Computed values

Pt2MnSi (No. 62) by r²SCAN -> atomic volume 15.2 Å^3/atom